DFT results

At the r²SCAN level, CN2O2Y2 in P63/mmc (uniaxial strain ∥ [0001]: +0.75%) shows an a of 3.699 Å, a c-axis length of 16.49 Å, a ρ of 4.247 g cm⁻³, an average nearest-neighbor distance of 1.796 Å, a shortest bond length from O to its first coordination sphere of 2.222 Å and a longest O bond length in the first coordination shell of 2.313 Å. At the r²SCAN level, Be4SO3 in Amm2 shows an a of 2.895 Å, a cell parameter along the b axis of 6.686 Å, a c-axis length of 7.347 Å, a ρ of 2.712 g cm⁻³, an average nearest-neighbor distance of 1.689 Å and a shortest bond length from Be to its first coordination sphere of 1.594 Å. At the r²SCAN level, AlB6N4P3 in R3m (+1.5% biaxial strain in the (0001) plane) shows an a of 2.991 Å, a c-axis length of 50.64 Å, a ρ of 3.058 g cm⁻³, an average nearest-neighbor distance of 1.682 Å, a shortest bond length from B to its first coordination sphere of 1.524 Å and a longest B bond length in the first coordination shell of 1.951 Å. According to r2SCAN+D3(BJ), trigonal elemental selenium in P3121 (uniaxial strain ∥ [0001]: +1%) has an a of 4.295 Å, a c-axis length of 5.071 Å, a ρ of 4.856 g cm⁻³, an average nearest-neighbor distance of 2.388 Å, a shortest bond length from Se to its first coordination sphere of 2.388 Å and a longest Se bond length in the first coordination shell of 2.388 Å. Experimentally, unstrained Se (gray (metallic), hexagonal, P3121) has a density of 4.81 g/cm³ (293 K). Experimentally, unstrained Se (hexagonal, P3121) has a = 4.35, c = 4.95 Å (X-ray diffraction).